crystal	system	theory	remark	impurity segregation energy at the preferred site with respect to an interstitial position in bulk Cu (negative = exothermic) [eV]
C at the coincidence interface of Cu(111) with C-terminated 3C-SiC(-1-1-1)	areal solute density 1/0.72 nm⁻², commensurate 13:9 surface cells, θ = 13.9°, ε(SiC) = -1.4%, -1.4%	PBEsol	not checked against measurements; an idealized interface, with no sites tried inside the SiC	-0.21
B segregant at the N-terminated Cu(111)/WC-type TaN(0001) coincidence interface	areal solute density 1/0.66 nm⁻², commensurate 4:3 surface cells, θ = 30°, ε(TaN) = -0.6%, -0.6%	RPBE	not checked against measurements; an idealized interface, with no sites tried inside the TaN	-1.35